formula, case, theory, remark, carbon-13 contact hyperfine coupling [MHz], "dipolar part of the ¹³C hyperfine interaction, (A∥ − A_iso)/2 [MHz]", spin density integrated over the atom's Voronoi cell [electrons]
4H-SiC, "S at the C position adjacent to N at the C position, 4H polytype, charge 0, spin 1/2, on the hexagonal site of C and the quasi-cubic site of C, about Cs symmetry, nucleus: C with 4 Si at 1.88 to 1.89 Å, 3.56 Å from the atom with the most spin, mean of 2 alike", DD-PBE0 on HSE06 geometries, probably depends on the cell's size, 28.6, 0.26, 0.006